Measurements on MgTi2O5 (Cmcm) find a bulk modulus of 165 GPa (karrooite (pseudobrookite type), ordered cations, K' fixed at 4, high-pressure X-ray diffraction). According to PET-MAD, Reuss's bound at 300 K, on a structure that the potential relaxed and DFT didn't, karrooite (MgTi2O5) (space group Cmcm) has a bulk modulus of 156 GPa.
Measurements on NNaO2 (Imm2) find a bulk modulus of 21.9 GPa (single crystal, diamond-anvil single-crystal XRD). At the HSEsol level, NNaO2 (space group Imm2, #44) shows a bulk modulus of 28 GPa.